wurtzite GaN [P63mc], Tc on Ga's site, charge +1, spin 1/2, about Cs symmetry, nucleus: Ga with 4 N at 1.93 to 1.99 Å, 3.21 Å from the atom with the most spin, mean of 2 alike
functional: r²SCAN on HSE06 geometries
remark: the isotropic part lacks core polarization; in a test radical the isotropic part was over 25% off the all-electron value
gallium-69 contact hyperfine constant: 85.6 MHz
anisotropic part (A∥ − a_iso)/2 of the ⁶⁹Ga hyperfine interaction: 5.76 MHz

β-Ga2O3 [C2/m], Hf on Ga's site next to interstitial O, charge 0, spin 1/2, on the Ga site with 6 O at a mean 2.00 Å, about C1 symmetry, nucleus: Ga with 4 O at 1.83 to 1.89 Å, 2.37 Å from the atom with the most spin
functional: DD-PBE0 on HSE06 geometries
remark: this charge is never the stable one; the isotropic part lacks core polarization
gallium-69 contact hyperfine constant: -42.9 MHz
anisotropic part (A∥ − a_iso)/2 of the ⁶⁹Ga hyperfine interaction: -1.20 MHz